Q: What does rev-vdW-DF2 give for the reaction Co(acac)3* → Co(CH3C(O)CHC(CH2)O)(acac)2* + H* on Co/Si-terminated CoSi(100) (acac: acetylacetonate)?
A: The r(C···H) of the scissile bond in the transition structure is 1.65 angstrom, the imaginary frequency of the transition state (magnitude, rigid slab) is 764 cm-1, the Bader charge on the adsorbate in the transition state (net) is -1.12 e and the zero-point energy correction to the forward activation energy is -0.13 eV.